According to r2SCAN meta-GGA, the Al-Ti pair (Al on Cu's site and Ti on Cu's site) in Cu (Fm-3m) (108-site supercell) has a pair separation r(Al–Ti) for the most stable structure identified of 3.55 Å.